Calculated properties

When monoclinic Cu₄Zn₂SnGeSe₈ (space group C2) is calculated with HSE06 (remark: doubtful: it includes the strain energy of another functional's geometry), the energy of mixing from Cu2ZnSnSe4 and Cu2ZnGeSe4 in the I-4 structure is 3.831 meV/atom.